Calculated properties

- interstitial O near the Al$_{2}$O$_{3}$–GaAs(001) interface (Ga-terminated GaAs), 0.5 Å into the GaAs from interface 2, the lower cation-terminated (001) face of GaAs against Al2O3, bonded to 1 As + 1 Ga at charge 0, bonded to 1 Al + 2 Ga at charge -2: HSE (remark: one site in one model; its depth differs with its charge; this method missed its lab check) a$_{iso}$ (75As, atom with the most spin, q = -1) 91.9 MHz